Computed values

Rb₅NaSe₃ in No. 189; r²SCAN+D3(BJ); conduction-band effective mass 0.31 m_0
K₂NaCl₃ in No. 139, -2% biaxial strain parallel to (001); vdW-DF-cx; conduction-band effective mass 0.45 m_0
alpha-Zn₃V₂O₈, under biaxial strain of +2.4% in the (100) plane, other dimensions fixed; DFT-r2SCAN (remark: doubtful); conduction-band effective mass 3.23 m_0
Tl₃SbO₃ in No. 160; rSCAN; conduction-band effective mass 0.58 m_0
Y₂HfSiO₇ in No. 8; DFT-PBEsol; conduction-band effective mass 0.48 m_0
AuAlCl4 in C2/m; PBEsol+D3; conduction-band effective mass 0.44 m_0
alpha-Li₃N; AM05; conduction-band effective mass 0.28 m_0
wolframite NiWO₄, -1.5% uniaxial deformation along [001]; DFT-PBEsol; conduction-band effective mass 0.96 m_0